[HSE06] SnGeO2 [P4mm], under biaxial strain of -1.5% in the (001) plane: calculated smallest direct gap = 2.763 eV